Computed values

According to r²SCAN+U, NiSb2O6 in P42/mnm has a shear modulus G of 103 GPa and a modulus of elasticity of 263 GPa.

According to r2SCAN, the (11-22) surface of Ti6ON in P-31c has a surface energy γ of 2.01 J m⁻².

At the r²SCAN+rVV10 level, NiBSe3 in C2/m shows a ρ_calc of 5.65 g/cm³, a formation energy ΔE_cp relative to the most competing phases of 27 meV atom⁻¹ and a cohesive energy E_c of 4.14 eV/atom.

According to r²SCAN with the gap of HSE06, with independent particles, Ba3GeO4 in Pmn21 has a max. principal optical refractive index extrapolated to zero photon energy of 2.09 and a single-oscillator energy E_0 of 6.2 eV.

According to r2SCAN, GaCr4Se8 in F-43m has a largest atomic magnetic moment of 2.85 Bohr magnetons, a saturation magnetic polarisation J_s of 0.45 T, an abs((N_↑ − N_↓)/(N_↑ + N_↓)) at E_F of 100 % and an energy gain of the FM state over the most stable alternative spin configuration of 15 meV per magnetic atom.

According to TASK, CaGa2P2 in P63/mmc has a computed energy difference ΔE_g between the smallest direct and fundamental band gaps in TASK of 1.09 eV.

According to PBEsol, In3Te2Se2 in C2/m has a V/N of 27.4 Å³/atom.

According to r2SCAN, tetragonal Mo5Si3 in I4/mcm has a relative width of the superconducting gap distribution on the Fermi surface in r2SCAN, with any spin-orbit coupling correction of 40 %, a defect-free London length λ_L calculated with r2SCAN, including the spin-orbit correction if any of 70 nm, a coherence length ξ of the defect-free superconductor from r2SCAN, with any correction for spin-orbit interaction of 259 nm, a λ⟨ω²⟩ (r2SCAN, with any SOC correction) of 299 meV² and a logarithmic average phonon frequency ω_log of 22.0 meV.

At the r2SCAN level, La4RhO7 in C2/m (remark: the magnetic order is undecided) shows a largest atomic magnetic moment of 0.60 Bohr magnetons, a saturation magnetic polarisation J_s of 0.06 T and an energy gain of the FM state over the most stable alternative spin configuration of 0.0 meV per magnetic atom.

At the r²SCAN+DMFT at 600 K with a fixed double counting, paramagnetic, with an assumed rate for phonons level, FeCoB in Fmmm shows a DMFT-calculated specific electrical resistance at 600 K of 71.2 uOhm cm.

At the Boltzmann equation in the hybrid HSE06 level, SrPtO3 in Cmcm (temperature: 300) shows a HSE06 lattice thermal conductivity κ_lat at 300 K, averaged over x, y and z of 29.1 W/m-K, a lattice thermal conductivity along the least conductive direction at 300 K (BTE, HSE06) of 12.78 W/m-K, a ratio of maximum to minimum directional lattice thermal conductivity at 300 K from the Boltzmann transport equation with HSE06 of 4.02, an average phonon linewidth-to-frequency ratio at 300 K from the Boltzmann transport equation with HSE06 of 0.65 % and a coherence fraction κ_C/κ_L at 300 K (HSE06, BTE) of 0.51 %.

At the r2SCAN level, ScZr2Bi in P42/mmc shows a formation energy per atom of -0.29 eV/atom.

According to r2SCAN, yavapaiite-type SrGe(PO4)2(201) in C2/m has a surface energy γ of 0.83 J m⁻².

At the r2SCAN level, Y2TiAl3 in R-3m shows a B_0 of 82 GPa.

According to r²SCAN+U+rVV10, MoBr3 in P63/mcm has a shear modulus G of 6 GPa and a modulus of elasticity of 16 GPa.

According to r²SCAN+rVV10, Sr10Sb4O3 in I4/mmm has a computed E_gap of 0.00 eV.